{"formula": "SnAgDy(10-10) slab", "sg": "P63mc, hexagonal", "case": "4.1 Å film", "xc": "SCAN+rVV10", "remark": "doubtful", "density of states within about 0.2 eV of the Fermi energy [states/eV per atom]": 1.546}
{"formula": "NpN", "sg": "Fm-3m", "case": "(001) surface, 4.8 Å film", "xc": "DFT (PBEsol)", "density of states within about 0.2 eV of the Fermi energy [states/eV per atom]": 3.012, "spin polarization around the Fermi energy [%]": 96.41}
{"formula": "Ti2Sr3O6(101) slab", "sg": "I4/mmm, tetragonal", "case": "11.5 Å film", "xc": "HSE06 hybrid DFT", "density of states within about 0.2 eV of the Fermi energy [states/eV per atom]": 0.249}
{"formula": "Ru2TaTi3(110) slab", "sg": "P4/mmm, tetragonal", "case": "4.3 Å film", "xc": "r2SCAN+SOC", "density of states within about 0.2 eV of the Fermi energy [states/eV per atom]": 0.948}